Task: estimate the r²SCAN+rVV10 result for the band of the bend of OH bonded to two Al and Hf (mixed with the bend of OH bonded to two Al; the highest in wavenumber of 3 such; one mode per cell) at the reacting site after the step O-H* + O-HfCl3* → (O)2HfCl2* + HCl (earlier: HfCl4 binds at O-H and loses Cl as HCl) on OH-terminated α-Al2O3(0001) with 15.3 bridging OH nm⁻² (cell area 1.4 nm²) (remark: the product may have lower forms).
Answer: share of the assigned vibration in the band 61 %

Q: What does r2SCAN give for Ga2O3 in C2/m (β-Ga₂O₃ prototype, setting b < c < a, β = 104°, tensile axis ∥ [001], other σij = 0)?
A: The minimum eigenvalue of the acoustic tensor at 7.5% tensile strain is 18.4 GPa.

Task: estimate the rev-vdW-DF2 result for MoO(EtCp) adsorbed on Mo(110).
Answer: adsorbate net charge from Bader charge analysis -1.49 e, ΔΦ upon adsorption (1 adsorbate per 1.12 nm²) -1.03 eV and highest adsorbate normal-mode frequency (harmonic approximation) 3050 cm⁻¹

Q: What does r2SCAN give for a Zn atom (bonded to 4 O; 3.98 Å from the defect) at an O vacancy holding one H (charge -1; as H on metal; the missing O was bonded to 3 In; nearest metals In at 1.6 Å, In at 1.9 Å, In at 2.1 Å, Zn at 3.0 Å and Zn at 3.3 Å) in low-density amorphous InGaZnO4 (4.75 g/cm³) (remark: such values missed their lab check; a learned potential made the glass; it may ionize in a larger cell; metals trap two of the electrons, and in HSE06 such forms are almost never as stable as charge +1)?
A: The electric quadrupole interaction constant C_Q(⁶⁷Zn) is 26.5 MHz and the electric-field-gradient (EFG) asymmetry η is 0.19.

Task: estimate the PBE0-D3(BJ)//ωB97X-D3(BJ) result for the gas-phase electron-impact dissociative ionization SiS + e⁻ → Si⁺ + S + 2e⁻ (remark: not checked against measurements).
Answer: thermochemical onset at 0 K 14.35 eV

Task: estimate the RPBE//rev-vdW-DF2 result for adsorbed CHOH on the Al-terminated γ-TiAl(110) surface (remark: the same calculation in rev-vdW-DF2 missed its lab check; some starts fell apart, so it may be short-lived).
Answer: E_form (ref. CH4(g), H2O(g), H2(g)) 2.31 eV

Task: estimate the rev-vdW-DF2 result for an ordered monolayer of the carboxylic acid C7H6O2 (R-COOH → RCOO* + H*, R = phenyl, H* on a surface anion) on HfO2(001) (monoclinic, clean surface) (Γ = 3.79 molecules nm⁻², 2/cell) (remark: includes a rearrangement of the surface).
Answer: average number of bonds to the surface 3 per molecule and mean bonding distance between oxygen in the molecule and hafnium in the surface 2.33 Å

Q: What does HISS give for Si dangling bond back-bonded to two Si and one O near the Al2O3/Si(001) interface (0.6 Å into the Si from interface 2, the lower (001) face of Si against Al2O3, total charge 0, reaction: Si• + H2O → Si-OH + H) (remark: one path at one site in one model; the molecule starts bonded to another atom; the released atom ends up bonded, not free; an end point may not be fully relaxed; not checked against measurements)?
A: The formation energy of the initial state from the neutral dangling bond and gas-phase H2O is -0.96 eV.

Task: estimate the B2GP-PLYP-D3(BJ)//ωB97X-D3(BJ) result for the electron-induced loss of a singly charged chlorine cation from gas-phase SiHCl leaving neutral SiH and 2 free electrons (remark: not checked against measurements).
Answer: thermochemical onset at 0 K 17.24 eV

Q: What does r²SCAN+rVV10 give for 3R-type bilayer BN with stacking sequence Ab-Bc (strain: +1% biaxial, stacking order: bottom → top, anions: uppercase) (remark: not checked against measurements)?
A: The interlayer spacing d (between the facing atomic planes) is 3.293 Å, the Δφ (electrostatic potential in vacuum, above minus below) is 121.0 mV, the interlayer shear phonon frequency with the layers treated as rigid is 36.7 cm⁻¹, the rigid-layer breathing mode frequency is 87.5 cm⁻¹, the V_top − V_bottom (mean electrostatic potential at each layer's atoms) is 118.1 mV and the interlayer electron transfer (bottom to top) is -3.14 ×10¹² cm⁻².

Q: What does r²SCAN+rVV10 give for H-terminated Si(110) (one H per top Si atom) with 1.6 HCl per nm² adsorbed (1.25 nm² surface cell) (remark: a rebuilt layer, which a real surface needn't reach)?
A: The total number of ruptured back bonds in the cell is 3.

Q: What does RPBE ΔSCF on r²SCAN+rVV10 geometries give for an N atom (bonded to 2 C and Zr) of intact adsorbed Zr(NMe2)4 on bare, unpassivated (100) TiN (at a coverage of 0.86/nm²) (remark: not checked against measurements; the hole is probably overscreened in this small cell; a charge-transfer final state, so the main line may lie higher)?
A: The ΔBE(N 1s) vs. N bonded to 2 C and Zr in Zr(NMe2)4(g), after adding the work function Φ of the adsorbate-free surface is -1.56 eV.

Q: What does ωB97M-V//ωB97X-D3(BJ) give for the gas-phase dissociative electron attachment e⁻ + GeH3(NEtMe) → GeH2(NEtMe) + H⁻ (remark: not checked against measurements)?
A: The thermochemical onset at 0 K is 2.57 eV.

Q: What does rev-vdW-DF2//r²SCAN+rVV10 give for a full inhibitor layer of butyltrihydroxysilane (bound by Si(nBu)(OH)3 + NH2* → SiC4H11O3* + NH3) on amorphous Si3N4 with 4.3×10¹⁴ cm⁻² NH2 and 4.3×10¹⁴ cm⁻² NH (1.16 nm² periodic slab, molecular surface concentration 3.4 nm⁻²) (remark: r2SCAN+rVV10 missed its lab check on layers' densities and losses; one patch of a glass that a learned potential made; the slab has a lower form)?
A: The mean reaction energy, ΔE_rxn, per molecule is -1.42 eV and the reaction energy of re-inserting the least stable molecule into the layer is -1.49 eV.

Q: What does rev-vdW-DF2 give for a single substitutional C impurity in the surface plane of Ir(111) (structural relaxation displaces carbon from the site) (remark: metastable, as the impurity lies lower away from the site)?
A: The height h of C above the top atoms of the bare surface is -0.86 Å, the off-centre displacement of the carbon atom is 1.78 Å, the d_min(C–Ir) is 2.00 Å, the q_Bader(C) is -0.50 e and the largest shift in a host atom's position is 0.20 Å.

Task: estimate the HSE06 (partly with r²SCAN force constants) + T-matrix and Boltzmann transport result for a magnesium-for-gallium substitution (Mg_Ga) in GaSb (net charge -1 per defect, number density 1 x 10^20/cm^3, scattering by free charge carriers excluded) (remark: the same calculation in r2SCAN missed its lab check on dopants that give free carriers; the defect's scattering is probably a little low).
Answer: lattice thermal conductivity κL at 200 K 34.8 W/m-K, lattice thermal conductivity κL at 400 K 19.8 W/m-K and lattice thermal conductivity κL at 600 K 13.7 W/m-K

Task: estimate the r2SCAN result for a free-standing [110] NW (diameter 0.55 nm) of Mo2N in I41/amd (modeled as a periodic Mo8N4 cell of 12 atoms) (remark: partly reconstructed from the ideal cut; magnetic here, unlike the bulk, perhaps spuriously; functionals differ widely on its moments; its moments gain little, and may vanish with more k-points).
Answer: largest local magnetic moment on any atom 0.24 μB, minimum atomic magnetic moment m_min (negative when opposite to the largest moment) -0.23 μB and signed sum of atomic magnetic moments in the 12-atom cell 0.04 μB

Task: estimate the rev-vdW-DF2 result for surface-bound cyclo-CH(SiH)CHCHCHCH on Si-terminated, (210)-oriented TiSi (unit cell with b < c < a).
Answer: adsorbate net charge from Bader charge analysis -0.42 e, ΔΦ upon adsorption (1 adsorbate per 0.97 nm²) -0.45 eV and highest adsorbate normal-mode frequency (harmonic approximation) 3128 cm⁻¹

Q: What does r2SCAN give for SrPt2 in Fd-3m?
A: The unit-cell edge length a is 7.820 Å.
Measurements on it find a = 7.742 Å (Cu2Mg type (C15), X-ray diffraction).

Task: estimate the harmonic transition-state theory on r²SCAN+rVV10//rev-vdW-DF2 result for the reaction Ru(C6H6)(chd)* → Ru(chd)* + C6H6* on Ru(0001) precovered with 5.0 O per nm² (1.59 nm² cell, chd: 1,3-cyclohexadiene) (remark: the same calculation in rev-vdW-DF2 missed its lab check on clean surfaces' barriers; any barrier to entering the layer is left out; DFT didn't follow the whole path; the saddle is mainly another motion than the bond's breaking; may be too fast, as any rise to the separated fragments isn't counted).
Answer: log10 γ (reaction probability per gas-phase collision with the surface, no blocking by the layer, 300 °C) 0.0

Task: estimate the r²SCAN+rVV10//rev-vdW-DF2 result for dissociation of adsorbed Rh(cyclo[CCHCHCHCH]) into Rh* and cyclo[CCHCHCHCH]* on Rh(111) (remark: this method puts whole depositions too far uphill; the slab's lower magnetic state isn't used).
Answer: reaction energy for separately adsorbed reactants and products 0.91 eV

Task: estimate the r²SCAN on r²SCAN+rVV10 geometries result for a surface O atom (bonded to Si, and to Hf of the adsorbate; 0.4 Å below the adsorbate-free surface's top heavy atom; one of 2 alike) beside the adsorbed product of the step (O)2Hf(NEtMe)2* + H2O → (O)2Hf(NEtMe)(OH)* + HNEtMe (earlier: Hf(NEtMe)4 binds at O-H and loses NEtMe as HNEtMe, then the grafted group loses NEtMe as HNEtMe to another O-H) on amorphous SiO2 with 4.1 OH groups/nm² (at a coverage of 0.69/nm²) (remark: one small patch, and a learned potential made the glass; the surface is metastable, as it has a lower form; the product may have lower forms).
Answer: initial-state Bader charge of O (no core hole) -1.47 e, Bader charge on O in the core-hole state, including the charge of the hole -0.83 e and max–min spread in initial-state O 1s chemical shifts among like atoms 0.13 eV

Task: estimate the r²SCAN+rVV10 result for a neutral As atom on Si's site in H-covered Si(001)-2×1, strained by +1.5% in its plane (2.44 nm² cell) (remark: this method missed its lab check).
Answer: E(top layer) − E(layer 9) 0.28 eV, E_seg(9→2), negative = favourable -0.05 eV, E_seg(9→3), inter-row site, negative = favourable 0.12 eV, energy change on moving the atom from the ninth to the third layer, beneath a dimer row -0.11 eV, ΔE(9→4) between dimer rows, negative when favorable 0.09 eV and ΔE(9→4) under a dimer row, negative when favorable -0.03 eV

Task: estimate the RPBE//rev-vdW-DF2 result for the reaction AlCpI* → Al(Cp)* + I* on Al/Rh-terminated RhAl(110) (remark: the barrier may be far too high, as the path may not begin at the reactant's lowest pose).
Answer: activation energy (Ea) relative to the adsorbed reactant state 0.20 eV

Task: estimate the PBEsol on r²SCAN geometries result for yttrium on the copper sublattice at the γus configuration for (110) slip by 1/2[1-10] in Cu in Fm-3m (remark: not checked against measurements; the reference site may not be converged).
Answer: E_seg at the site nearest the fault plane, negative for binding -0.649 eV

Task: estimate the scalar-relativistic Hartree-Fock result for a pair of neutral In and Sn atoms in vacuum (lowest-energy electronic solution found, vs. two non-interacting atoms) (remark: not checked against measurements).
Answer: interatomic potential energy U(r) at r = 2.4 Å -0.227 eV

Task: estimate the optB86b-vdW result for parallel-stacked bilayer WS2 along the AbA BcB → AbA CaC sliding path (under a normal load of 2 GPa, stacking sequence read from the bottom, uppercase = anion) (remark: the same calculation in r2SCAN+rVV10 missed its lab check; sensitive to the choice of valence shells).
Answer: Frenkel–Kontorova width of a shear-type domain wall 3.23 nm

Task: estimate the transition-state theory on r²SCAN+rVV10 result for HfCl4 adsorbed on a full inhibitor layer of butylphosphonic acid (bound by BuPO3H2 + OH* → PC4H10O3* + H2O; 5.6 per nm²), less one molecule per cell, on Cu2O(100) with bridging OH at an areal density of 5.6/nm², standing in for copper's native oxide (at a gas pressure of 10 Pa, in a 1.43 nm² simulation cell) (remark: not checked against measurements; the adsorbed precursor has a lower state, perhaps behind a barrier; the reference layer relaxed to a lower form; with estimated vibrations).
Answer: lg θeq for molecular adsorption at 250 °C, with no reactions considered -8.6

Task: estimate the rev-vdW-DF2 result for TaF4(ads) on TaSi2(10-12) with Si termination (remark: this method missed its lab check).
Answer: Ead (negative = bound) -2.35 eV and formation energy, ΔE_form, using solid Ta, HF gas and H2 gas as references -5.23 eV

Task: estimate the HSE06 result for a germanium-for-nitrogen substitution (Ge_N) in AlN (charge +1, spin 1, about Cs symmetry, nucleus: Al with 4 N at 1.86 to 1.93 Å, 4.71 Å from the atom with the most spin, mean of 2 alike) (remark: the isotropic part lacks core polarization).
Answer: principal ²⁷Al hyperfine coupling of smallest magnitude 4.68 MHz, intermediate-magnitude principal value of the ²⁷Al hyperfine tensor 4.89 MHz and largest-magnitude principal value of the ²⁷Al hyperfine tensor 7.71 MHz

Task: estimate the ωB97M-V//ωB97X-D3(BJ) result for the reaction Zr(SH)3(g) + e⁻ → Zr(SH)2⁺(g) + SH(g) + 2e⁻ (remark: not checked against measurements).
Answer: thermochemical onset at 0 K 10.78 eV

Q: What does ωB97M-V//ωB97X-D3(BJ) give for dissociative electron attachment to gas-phase Hf(NCO) giving NCO⁻ and Hf (remark: not checked against measurements; an atom's spin-orbit lowering may be too small)?
A: The thermochemical onset at 0 K is 1.75 eV.